Calculated properties

Cu(111) (clean) vs. a-HfO2 (6.7 OH nm⁻²), initial uptake of (cyclopentadienyl)tris(dimethylamido)hafnium after the inhibitor methanesulfonic acid (100 Pa; a full layer wherever it stays), 10 Pa precursor partial pressure | transition-state theory on optB88-vdW//r²SCAN+rVV10 (no better than guessing on published processes) (remark: r2SCAN+rVV10 missed its lab check on sticking probabilities; first steps on ideal surfaces, not a film's selectivity; one patch of a glass that a learned potential made; this approach missed its lab check on selectivity; uptake on Cu(111) is rough; uptake on HfO2 is rough) | log10 of the ratio of the uptake rate on Cu(111) to that on HfO2 at 150 °C: 6.3 | log10 of the ratio of the uptake rate on Cu(111) to that on HfO2 at 250 °C: 6.0